Computed values

Formula; Symmetry; Case; Functional; Result
ordered In0.25Al0.75N; #38; under uniaxial strain of -2.4% in the [100] direction, other dimensions fixed; WC; theoretical band gap 2.07 eV
FePdPt2; #123; -0.75% uniaxial deformation along [110]; DFT-HSE06; "density of states within about 0.2 eV of the Fermi level 0.424 states/eV per atom; largest spin moment on one atom 3.833 μB; energy relative to the unstrained cell 0.795 meV/atom; uniaxial stress, positive in tension -2.220 GPa"
cubic Laves phase NbCr2; -; +2.4% uniaxial deformation along [110]; WC; theoretical band gap 0.00 eV
In3BN3P; #156; under biaxial strain of +2% in the (11-20) plane; r2SCAN+SOC; "energy relative to the unstrained cell 10.34 meV/atom; mean in-plane stress, positive in tension 5.530 GPa"
Ti2PdAl3; #166; -; MACE-MPA-0 (machine-learned potential); volume 15.8 Å³/atom
Ca2HfNbN4; P2/m; -; BEEF-vdW; volume 12.7 Å³/atom
BaO2; #63; -; DFT-r2SCAN; highest zone-centre vibration of the computed cell 885.5 cm⁻¹
IF3; #36; P = 1 GPa; DFT (LDA); volume 15.0 Å³/atom